Computed values

vanadium carbide (V3C) (Pmmn) by HISS => calculated band-gap energy 0.00 eV
CoTeI (C2/m), two-dimensional (2D) nanosheet, 3 ML by HSEsol => calculated band-gap energy 1.16 eV
NbVMn2, (110) film, about 10 Å thick by DFT-HSE06 => calculated band-gap energy 0.00 eV
Sc6Ru5Ge (Immm), (001) surface, 13.5 Å film by DFT-HSE06 => calculated band-gap energy 0.00 eV
Hf4SnC2Se (P-6m2), (11-20) surface, 8.4 Å film by DFT-PBEsol => calculated band-gap energy 0.00 eV
Cr-Fe-Al compound CrFe5Al4 (P4/mmm), (101) facet, 11.0 Å thick film by DFT-PBEsol (remark: doubtful) => calculated band-gap energy 0.00 eV
Au-Bi-In compound Au3Bi3In2 (Pmmm) by HISS (remark: doubtful: it relaxed to a cell whose proportions differ from the given one's by over 8%) => calculated band-gap energy 0.00 eV
CdGeP2 (Cm) by DFT-HSE06 => calculated band-gap energy 0.00 eV; vs experiment: CdGeP2 (chalcopyrite, I-42d): band gap = 1.8 eV (298 K)
sodium thorium arsenide (Na2ThAs2) (P-3m1) by DFT-HSE06 => calculated band-gap energy 1.78 eV
Nb4GeSe8(001) (F-43m), 5.2 Å thick film by DFT-PBEsol => calculated band-gap energy 0.00 eV
orthorhombic PdSi(110), 7.3 Å thick film by DFT-HSE06 => calculated band-gap energy 0.00 eV; vs experiment: bulk PdSi (B31, Pnma): band gap = 0 eV (a metal, no gap)
Sr-Ag-Zn-In compound SrAgZn2In (Imm2), (100) facet, 6.5 Å thick film by HISS => calculated band-gap energy 0.00 eV
Sc4N2Se3 (C2/m) by HSEsol => calculated band-gap energy 2.20 eV
Li2CuPS4 (Aem2) by PBEsol+D3(BJ) => calculated band-gap energy 1.98 eV
Pb6Se5S (P-62m) by DFT-HSE06 => calculated band-gap energy 0.20 eV
ruthenium cobalt gallium germanide (RuCoGaGe) (F-43m), (110) facet, 4.2 Å thick film by HSEsol => calculated band-gap energy 0.00 eV
SrNiSi2 (R3m), (11-20) surface, 5.8 Å film by HSE03 => calculated band-gap energy 0.00 eV
GdYCuO4 (Cmcm) by PBEsol+SOC => calculated band-gap energy 0.00 eV
Ti3SiGe5 (C2) by HISS => calculated band-gap energy 0.00 eV
ordered Mg0.5Cd0.5S(100) (P-4m2), 14.2 Å thick film by HISS => calculated band-gap energy 3.58 eV
TiNbSb (P4/nmm) by vdW-DF3-opt2 => calculated band-gap energy 0.00 eV
Sr2MnBiO6 (C2/m) by DFT-HSE06 => calculated band-gap energy 0.00 eV
ordered Hf0.5Ti0.5N(11-20) (R-3m), 7.7 Å thick film by DFT-HSE06 => calculated band-gap energy 0.00 eV
IrRh4, (110) film, about 8 Å thick ({210} on the underlying cubic axes), with Pt for the outermost Rh by HSE12s => calculated band-gap energy 0.00 eV
tin mercury sulfide (SnHgS2) (P-1), (110) facet, 9.2 Å thick film by DFT-HSE06 => calculated band-gap energy 0.00 eV
Y2RhSi2, (100) film, about 13 Å thick (on the ordered crystal's own axes), with Lu for the outermost Y by DFT-r2SCAN => calculated band-gap energy 0.00 eV
strontium magnesium chromium nitride (SrMg2CrN4) (Pmn21), (010) facet, 11.2 Å thick film by DFT-HSE06 => calculated band-gap energy 2.51 eV
ordered TiIn0.5Ga0.5 (P4/mmm) by DFT-HSE06 => calculated band-gap energy 0.00 eV
copper indium aluminum telluride (Cu2InAlTe4) (I-4), (100) facet, 6.1 Å thick film by r²SCAN+D4 => calculated band-gap energy 0.96 eV
TaS2H (R3m) by HSE12 => calculated band-gap energy 3.07 eV
LaCo2SiP(100) (I4mm), 5.9 Å thick film by PBEsol+DMFT => calculated band-gap energy 0.00 eV
Ti-Ir compound TiIr5 (Cmmm), (100) facet, 7.6 Å thick film by HISS => calculated band-gap energy 0.00 eV